Simulation summary

compound	space group	case	functional	remark	result
Cu3AsS4	P-43m	Ta substituting for As, 1 in 4	HSE06	doubtful: the average over energy may be far from the value at the Fermi level itself, and can even change the other way	DOS within ~0.4 eV of EF 0.069 states/eV per atom
γ-GaSe	R3m	V substituting for Ga (site 2 of 2), 12.5% V	LDA+U	-	total spin moment per cell 2.031 μB; maximum local spin moment 2.338 μB
Ta5Ru6Pt	Immm	(010) slab, 10.2 Å film	optB88-vdW	-	work function Φ 4.41 eV
CuNiO2	C2/m	(100) surface, 9.7 Å film	r2SCAN+rVV10	doubtful	EA 4.46 eV
Mg5In2Ga	C2/m	neutral Ga vacancy, 32-atom cell	PBEsol	-	DOS within ~0.4 eV of EF 0.399 states/eV per atom
Na2Li2PtO4	Cm	-	LDA	doubtful: it includes the strain energy of another functional's geometry	E_form -1.52 eV/atom
ordered In0.75Ga0.25Se	Cm	sheet, 2 layers	r2SCAN+D3(BJ)	-	electron band mass 0.17 mₑ
MgNiP	P63/mmc	substitutional S impurity at the P site, 1 in 8	MN15-L	-	DOS within ~0.4 eV of EF 0.432 states/eV per atom
ordered Ba0.5Sr0.5Al	Cmcm	-	HSE06	-	DOS within ~0.2 eV of EF 0.343 states/eV per atom
InBP2	R3m	(11-20) surface, 9.1 Å film	r2SCAN	-	EA 4.25 eV
YScAgIn	F-43m	neutral Sc vacancy, 32-atom cell	r2SCAN	-	mean outward relaxation of the nearest neighbours around the defect 0.084 Å; largest displacement magnitude among host-lattice atoms 0.139 Å
enargite-type Cu3PSe4	-	substitutional Ag impurity at the Cu site (site 1 of 2), 1 in 12	PBEsol	-	substitution energy E_sub 0.21 eV